First-principles data

We ran DFT (PBE) on tetragonal CsFeHgAs (P4/nmm, no. 129) and found that its total magnetic moment per atom is 0.00 μ_B/atom. We ran r2SCAN+U on rhombohedral LaFeO3 (R-3c) and found that its total magnetic moment per atom is 0.00 μ_B/atom. Experiment gives LaFeO3 (orthorhombic perovskite, Pnma) a saturation moment per atom of 0.0088 μB (single crystal, in a saturating field, weak ferromagnetic moment of canted antiferromagnet). When tetragonal HBO (I41md, no. 109) is calculated with r2SCAN meta-GGA, the total magnetic moment per atom is 0.00 μ_B/atom. When trigonal BaGdAu2Ge2 (P-3m1, no. 164) is calculated with r2SCAN meta-GGA, the total magnetic moment per atom is 0.00 μ_B/atom.